Compound	Symmetry	Case	expt.	Theory	Remark	Result
Heusler PbMnRh2	-	-	-	r2SCAN	-	energy of formation -0.3 eV per atom
Mo2Tc	P42/mmc	(111) surface	-	r2SCAN+rVV10	-	surface energy 3.6 J/m²
InSi2P	Pmm2, #25	-	-	r2SCAN+rVV10	-	theoretical least direct gap 0.85 eV
Te8S	C2, #5	-	-	r2SCAN+rVV10	-	density 5.82 g/cm³; energy above competing phases 22 meV/atom; cohesive energy 2.55 eV/atom
TlTe2O6	C2/m, #12	-	-	HSE06	-	theoretical band gap 2.5 eV
ScLuLi2CO2	P2_1/m, #11	-	-	r2SCAN	-	electronic permittivity 8.03; lowest optical vibration at Γ 111 cm⁻¹; highest vibration at Γ, with the longitudinal shift 695 cm⁻¹; lowest polar vibration 133 cm⁻¹; static birefringence 3.93
NbC8	P6/mmm, #191	-	-	PBEsol	-	density 3.85 g/cm³; energy above competing phases 443 meV/atom; states at Fermi level 0.34 per eV per atom
Ga2TeSe2	Imm2, #44	-	-	HSE06+D3	-	energy of formation -0.6 eV per atom
NiCs2O4	Pnma, #62	-	-	a learned potential, on a structure that the potential relaxed and DFT didn't	-	volume by a learned potential, on a structure that it relaxed and DFT didn't 20.26 Å³ per atom; formation energy by a learned potential, on a structure that it relaxed and DFT didn't -0.926 eV per atom; energy above rivals by a learned potential, on a structure that it relaxed and DFT didn't 254 meV per atom
Pb4CaSe5	R-3m, #166	-	-	HSE06	-	theoretical least direct gap 1.05 eV
Cs6PdTa4Cl4F24	P-1	-	-	HSE06	-	theoretical band gap 3.5 eV
ScTb2Se3	P-3m1, #164	-	-	r2SCAN	4f levels left out	theoretical band gap 0.0 eV
La2Si7C5N4F2	Cmc21	-	-	r2SCAN	-	net moment 0.0 μB per atom
BiNa2SbSe4	P2_1/c, #14	-	-	r2SCAN	-	bulk modulus 25 GPa
inverse perovskite AlSc3N	-	-	-	r2SCAN	-	bulk modulus 116 GPa
zinc diarsenide (ZnAs2)	Pna2_1, #33	-	ZnAs2 (P21/c): band gap = 0.9 eV (298 K)	r2SCANh	-	theoretical band gap 1.8 eV